Simulation summary

| Crystal | Space group | Theory | Refractive index at long wavelengths | Electronic permittivity | Refractive index at 589 nm | Birefringence at long wavelengths | Birefringence at 589 nm | Abbe number |
|---|---|---|---|---|---|---|---|---|
| Na2RaCl4 | Cmcm | r2SCAN+rVV10 shifted to the HSE06 gap | 1.68 | 2.81 | 1.70 | 0.023 | 0.024 | 47 |
| metanatrolite (Na2Al2Si3O10) | C2 | r2SCAN shifted to the HSE06 gap | 1.54 | 2.36 | 1.55 | 0.005 | 0.005 | 76 |